First-principles data

We ran harmonic transition-state theory on rev-vdW-DF2 on the reaction Mo(CH2CHCH2)Cp(CO)2* → Mo(CH2CCH2)Cp(CO)2* + H* on Mo(321) precovered with 1.8 (Cp) per nm² (1.67 nm² cell) (remark: this method missed its lab check on clean surfaces' barriers; an adsorbate's ring lies on the surface, and has nearly left its metal; it may split as it lands; may be too fast, as any rise to the separated fragments isn't counted) and found that its log10 of the forward rate constant in s⁻¹ (200 °C) is 2.0, its log10 of the forward rate constant in s⁻¹ (300 °C) is 4.1 and its log10 of the forward rate constant in s⁻¹ (400 °C) is 5.5.
We ran G0W0@ωB97X-D3(BJ)//ωB97X-D3(BJ) on gaseous MoCpMe(CO)3 (name: tricarbonyl(cyclopentadienyl)(methyl)molybdenum) (remark: not checked against measurements) and found that its binding energy of occupied level 1 (counted from the highest, with levels of like energy grouped) is 7.7 eV, its binding energy of occupied level 2 (counted from the highest, with levels of like energy grouped) is 9.3 eV, its binding energy of occupied level 3 (counted from the highest, with levels of like energy grouped) is 9.8 eV, its binding energy of occupied level 4 (counted from the highest, with levels of like energy grouped) is 10.1 eV, its binding energy of occupied level 5 (counted from the highest, with levels of like energy grouped) is 13.0 eV and its binding energy of occupied level 6 (counted from the highest, with levels of like energy grouped) is 13.7 eV.
When O on P's site at the P core of the 90° Shockley partial in InP in F-43m (Burgers vector 1/6⟨112⟩, line along ⟨110⟩, glide plane (111), core structure: glide set, with the double-period reconstruction, one defect per 16.7 Å of line) is calculated with dielectric-dependent r²SCAN hybrid on r²SCAN geometries (remark: the same calculation in r2SCAN missed its lab check in Si; includes the potential of a charged line, which depends on the cell), the binding energy to the dislocation (positive if they attract, Fermi level at mid-gap, charge -1 at the core and +1 in the bulk) is 1.31 eV.
When an ordered monolayer of the sulfonic acid C6H6O3S (R-SO3H → RSO3* + ½ H2, R = phenyl) on adsorbate-free RuAl(110) (3.99 molecules per square nanometre, with 2 in the computational cell) is calculated with rev-vdW-DF2 (remark: r2SCAN+rVV10's magnetism here may be an artefact), the mean number of bonds to the surface is 3 per molecule, the mean bond length from the molecule's O to the surface's Al is 2.10 Å and the mean bond length from the molecule's O to the surface's Ru is 2.24 Å.
We ran B3LYP-D4/C-PCM with 12 explicit outer waters on [Ag(C2H3N3)2]⁺(aq) (linear, singlet, ligand bound by 2 ring N, protonated at ring N ×2; ligand, in any protonation state: 1,2,4-triazole) and found that its mean bond length from Ag to the ligand's ring N is 2.104 Å, its number of hydrogen bonds donated to the outer waters is 2 and its number of hydrogen bonds accepted from the outer waters is 2.
When the reaction Sn* + 4 F* + 3 H2O(g) → Sn vacancy + SnF(OH)3(g) + 3 HF(g) at a top Sn atom (originally bonded to 6 F) on SnF4(001) facet (1.65 nm² supercell) is calculated with r²SCAN+rVV10 (remark: this method missed its lab check on which materials etch), the overall reaction energy per atom removed is 5.36 eV.
When RuO2 in P42/mnm (rutile-type structure, in shear on (010) along [001], other stresses relaxed) is calculated with DFT (r2SCAN) (remark: run without spin, though a magnetic state lies lower at the highest stress), the strain energy (at 1.4% shear strain) is 0.8 meV/atom, the strain energy (at 3.5% shear strain) is 4.9 meV/atom, the strain energy (at 7% shear strain) is 19.5 meV/atom, the strain energy (at 10.5% shear strain) is 43.8 meV/atom, the strain energy (at 14% shear strain) is 77.4 meV/atom and the strain energy (at 17.5% shear strain) is 120.1 meV/atom.
We ran HSE06 on r²SCAN geometries on Zn-substituted Si3Ge (P-4m2, 6.25% of Ge atoms replaced, dopant density 7.5×10²⁰ cm⁻³) (ordered alloy phase, periodic dopants in the neutral charge state, undoped r2SCAN lattice vectors, spin-orbit effects omitted) (remark: this method missed its lab check) and found that its computed change in the band gap on doping (between the host-like band edges) is -0.227 eV.
We ran hybrid DFT (HSE06) on a complex of a C atom occupying a N lattice site and a Ge atom occupying an Al lattice site (CN–GeAl) in w-AlN (charge +1, spin 1/2, about Cs symmetry, nucleus: Al with 3 N at 1.86 to 1.88 Å and 1 C at 2.10 Å, 2.1 Å from the atom with the most spin) (remark: the isotropic part lacks core polarization) and found that its isotropic ²⁷Al hyperfine coupling a is 13.7 MHz and its axial ²⁷Al hyperfine coupling b (A∥ = a + 2b) is 15.8 MHz.
We ran transition-state theory with Eckart tunneling on r²SCAN-D4//ωB97X-D3(BJ) on the gas-phase abstraction pathway from Sn(CH3)4 + H to Sn(CH2)(CH3)3 + H2 and found that its log10 of the rate constant in cm³ molecule⁻¹ s⁻¹ (100 °C, high-pressure limit) is -11.4, its log10 of the rate constant in cm³ molecule⁻¹ s⁻¹ (200 °C, high-pressure limit) is -11.1, its log10 of the rate constant in cm³ molecule⁻¹ s⁻¹ (300 °C, high-pressure limit) is -10.9 and its log10 of the rate constant in cm³ molecule⁻¹ s⁻¹ (400 °C, high-pressure limit) is -10.7.
We ran DFT (r2SCAN) on Ti at the coincidence interface of Rh(111) with Ti(0001) (1 solute per 1.00 nm², 16:13 surface unit cell match, twist angle 13.9°, Ti strain 1.6% and 1.6%) (remark: this method missed its lab check; an idealized interface, with no sites tried inside the Ti; the conductor would break within itself first) and found that its Rice-Wang change in the work of separation per solute atom (negative if embrittling) (solute on the Ti fracture surface) is 3.21 eV and its change in the work of separation per area (solute on the Ti fracture surface) is 0.51 J/m².
When an extra Ag atom in amorphous HfO2 (charge +1, mean over cells) is calculated with r²SCAN+rVV10 on r²SCAN geometries (remark: not checked against measurements; a learned potential made the glass; a lower path may be missing; the glass settles at the lowest site, which raises the barrier), the barrier to migrate 10 Å from its lowest site is 2.74 eV.
When a Cl atom (in CH3AlCl; bonded to Al, and to Ga of the surface) of reacted AlMe2Cl (split into CH3AlCl (on Ga and O) and CH3 (on Ga)) on bare β-Ga2O3(010) (coverage 0.73 per nm²) is calculated with r²SCAN ΔSCF on r²SCAN+rVV10 geometries (remark: its lab check passed, but had no case like this; the surface is metastable, as it has a lower form; other products may be lower), the core-level Cl 2p3/2 binding energy (from the vacuum level of the adsorbate-free surface, calibrated to one measured line) is 205.88 eV.
We ran hybrid DFT (HSE06) on a complex of a Ge atom occupying a Si lattice site and the O vacancy (GeSi–VO) in α-quartz SiO2 in P3221 (total spin moment of 0 μB in the 0 charge state and 1 μB in the -1 charge state) (remark: the same atoms are lower as another defect) and found that its transition level above valence band (0/-1) is 6.92 eV and its transition level below conduction band (0/-1) is 0.90 eV.
When an O atom (bonded to 3 In at 2.05 to 2.11 Å) in In2O3 in the amorphous state (undefected host, quenched structure no. 5) is calculated with DFT (r2SCAN) (remark: such values missed their lab check; a learned potential made the glass), the quadrupole coupling C_Q of ¹⁷O is 5.41 MHz and the field-gradient asymmetry η is 0.14.
We ran LC-ωPBE-D3(BJ)/SMD//B3LYP-D4 on the wet-etch step in which aqueous OH⁻ breaks the Sn-O bond of the SnO2 cluster model Sn(OH)3-OSn(OH)3 (explicit solvation by 4 extra waters, 1 molar etchant, hydrolytic mechanism) (remark: this method missed its lab check; includes the metal's uptake of water; the metal may hold too few waters; forms with a further bridge, which can be much lower, were left out) and found that its Gibbs energy of the reactant complex relative to the separated reactants (25 °C) is -149.9 kJ/mol, its Gibbs energy of the transition state relative to the separated reactants (Sn-O breaks, 25 °C) is -106.3 kJ/mol and its Gibbs energy of the product complex relative to the separated reactants (25 °C) is -131.3 kJ/mol.
We ran r²SCAN on HSE06 geometries on a N atom occupying an O lattice site (NO) in zircon (ZrSiO4) (charge +3, spin 1, about C1 symmetry, nucleus: O with 1 Si at 1.62 Å and 2 Zr at 2.16 to 2.27 Å, 2.53 Å from the atom with the most spin) (remark: this charge is never the stable one; a lower, rearranged state exists; in a test radical the isotropic part was over 25% off the all-electron value) and found that its isotropic ¹⁷O hyperfine coupling a is -9.80 MHz and its axial ¹⁷O hyperfine coupling b (A∥ = a + 2b) is -5.27 MHz.
When a Si atom (bonded to H and 3 N) of intact adsorbed SiH(NMe2)3 on bare W(110) surface (adsorbed at an areal density of 0.88/nm²) is calculated with r²SCAN on r²SCAN+rVV10 geometries (remark: at best metastable, as a reacted form is lower), the Bader charge of Si (ground state) is 2.42 e, the Bader charge of Si (with the core hole, counting its charge) is 1.72 e and the adsorbate's gain of Bader electrons with the core hole (which overstates the charge transfer) is 0.89.
We ran DFT (r2SCAN) on a Na atom occupying a Mg lattice site (NaMg) in MgZn7Se8 in F-43m (ordered phase of the alloy) and found that its distance from the Na atom to its nearest neighbour, Se (charge 0) is 2.63 Å and its displacement of the Na atom from the lattice site (charge 0) is 0.20 Å.
We ran TASK on r²SCAN geometries on InP (F-43m) with Zr on 3.12% of the In sites (6.1×10²⁰ cm⁻³) (periodic array of neutral dopants, at the undoped r2SCAN+rVV10 lattice, site symmetry -42m, no spin-orbit coupling) (remark: not checked against measurements; another form is close in energy, and other methods may prefer it) and found that its mean energy of the lowest majority-spin Zr d level in the conduction band (above the valence band edge) is 2.04 eV, its bottom of the lowest majority-spin Zr d level in the conduction band (above the valence band edge) is 1.97 eV, its top of the lowest majority-spin Zr d level in the conduction band (above the valence band edge) is 2.13 eV, its filling of the lowest majority-spin Zr d level in the conduction band is 0.0 % and its share on Zr of the lowest majority-spin Zr d level in the conduction band is 63 %.
We ran PBEsol on HSE06 geometries on a complex of a Hf atom occupying a Zr lattice site and the O self-interstitial (Hf_Zr–O_i) in monoclinic ZrO2 (charge -1, spin 1/2, about C1 symmetry, nucleus: Hf with 7 O at 2.05 to 2.26 Å, part of the defect, 3.23 Å from the atom with the most spin) (remark: this charge is never the stable one; the isotropic part lacks core polarization) and found that its isotropic ¹⁷⁷Hf hyperfine coupling a is -9.63 MHz and its axial ¹⁷⁷Hf hyperfine coupling b (A∥ = a + 2b) is -0.32 MHz.
When the etch step (*Si)2SiCl2 → the surface without it + SiCl2(g) (SiCl2 leaving; once the site has reacted with 1 HCl) on Si0.5Ge0.5(100)-(2×1), with one Cl on each dimer atom (at the Si that starts bonded to Cl at 2.06, Cl at 2.07, Si at 2.36 and Si at 2.38 Å, whose 2.36 Å bond breaks, whose 2.38 Å bond breaks, 1.22 nm² cell) is calculated with transition-state theory on rev-vdW-DF2//r²SCAN+rVV10 (remark: r2SCAN+rVV10 missed its lab check on barriers; a lower path may exist; includes the strain of a crowded layer; one random arrangement of the alloy; other bonds change too; the products lie above the transition state), the log10 of the rate constant of crossing the barrier in s⁻¹ (25 °C) is -17.6, the log10 of the rate constant of crossing the barrier in s⁻¹ (250 °C) is -4.1 and the log10 of the rate constant of crossing the barrier in s⁻¹ (600 °C) is 3.0.
When the sublimation of 2 ZnBr2(s) to Zn2Br4(g) (framework solid, SG I41/acd, 16 f.u. per primitive cell) is calculated with rev-vdW-DF2 (remark: this method missed its lab check on differences between like compounds), the change in zero-point energy on sublimation is -2.5 kJ/mol.
When a complex of a Cl atom occupying an O lattice site and the Cu vacancy (ClO–VCu) in Cu2O in Pn-3m (most favourable atomic arrangement for each defect charge) is calculated with hybrid DFT (HSE06) (remark: the supercell may bias an open shell's anisotropy; not checked against measurements), the slope of the formation energy with tensile biaxial strain in the (001) plane (charge -1, Fermi level at the valence band top, minimum over orientations) is 9 meV/%, the slope of the formation energy with tensile biaxial strain in the (001) plane (charge -1, Fermi level at the valence band top, maximum over orientations) is 13 meV/%, the slope of the formation energy with tensile strain under uniaxial stress along [110] (charge -1, Fermi level at the valence band top, minimum over orientations) is -12 meV/% and the slope of the formation energy with tensile strain under uniaxial stress along [110] (charge -1, Fermi level at the valence band top, maximum over orientations) is 18 meV/%.
When an O-vacancy defect close to the Al2O3-on-InP(001) interface (InP termination: In) (0.1 Å into the amorphous Al2O3 from interface 1, the upper cation-terminated (001) face of InP against Al2O3, at a site bonded to 1 Al + 2 In) is calculated with hybrid DFT (HSE06) (remark: one site in one model; includes a wider rearrangement of the stack; a charge may be bound only by the small cell; this method missed its lab check), the effective correlation energy U (charge -1) is 0.35 eV.
We ran optB88-vdW//rev-vdW-DF2 on NbBr5 adsorbed on Si-terminated NbSi2(10-12) precovered with 5.2 I per nm² (supercell area of 1.53 nm²) (remark: the same calculation in rev-vdW-DF2 missed its lab check on clean surfaces; an adsorbed state may be short-lived; it may split as it lands; it binds differently on the clean surface) and found that its change in adsorption energy from the clean surface (positive if weaker) is 1.66 eV.
When a C atom (in CH3; bonded to 3 H, and to Si of the surface) of reacted AlMe2Cl (split into CH3AlCl (on Si) and CH3 (on Si)) on adsorbate-free Si(111) (2×2) surface with adatoms and rest atoms (adsorbed at an areal density of 0.65/nm²) is calculated with PBEsol ΔSCF on r²SCAN+rVV10 geometries (remark: not checked against measurements; the real surface's full reconstruction is left out; other products may be lower), the core-level C 1s binding-energy shift (relative to C bonded to 3 H and Al in gaseous AlMe2Cl) is -1.00 eV.
When the reaction O(surface) + F2(g) → 2 F(surface) + 1/2 O2(g) on rearranged form of fluorinated α-Al2O3(1-102), with terminal F and bridging F, after replacing 2.5 O per nm² by 2 F each (1.22 nm² supercell) is calculated with rev-vdW-DF2//r²SCAN+rVV10 (remark: not checked against measurements; a rebuilt layer, which a real surface needn't reach), the mean reaction energy (from zero up to this coverage) is -4.64 eV.
We ran RPBE//rev-vdW-DF2 on CH3CH2I* → C2H5* + I* on Rh(111) precovered with 3.0 PF3/nm² (supercell area of 1.01 nm²) (remark: any barrier to entering the layer is left out) and found that its energy of the transition state relative to the gas-phase reactant is 0.70 eV.
When a recoiling Al atom in AlAs in F-43m (struck atom bonded to 4 As, 11.9 eV transferred, single event, 144 atoms per cell, 0 K, initial momentum ~3° off [110] and 38° off the direction to a bonded atom, Al lying 4.0 Å downrange at a lateral offset of 0.2 Å) is calculated with RPBE on r²SCAN geometries (remark: not checked against measurements), the potential energy over the perfect crystal's (at the trajectory's highest frame) is 9.34 eV.
When an unsupported 8-cation-layer Hf0.5Zr0.5O2 (110) slab cleaved from the monoclinic P21/c phase (alternating Hf and Zr planes, 1 NH3 adsorbed per 38 Å² cell on each surface) is calculated with r²SCAN+rVV10 (remark: not checked against measurements; sensitive to the arrangement of H), the mean cation Bader charge in cation layer 7 (counted from the face with the higher vacuum level) is 2.65 e and the mean cation Bader charge in cation layer 8 (counted from the face with the higher vacuum level) is 2.59 e.
We ran harmonic transition-state theory on RPBE//rev-vdW-DF2 on the reaction Ni(tmeda)Cl2* + SiH3* → Ni(tmeda)Cl* + SiH3Cl* on Ni/Si-terminated NiSi(010) (axes b < a < c) (tmeda: tetramethylethylenediamine) (remark: the path may rise further; may include a sideways shift of the top layer, which this method favours; only an estimate, as no saddle converged) and found that its log10 of the backward rate constant in s⁻¹ (300 °C, per site at unit coverages) is 6.1.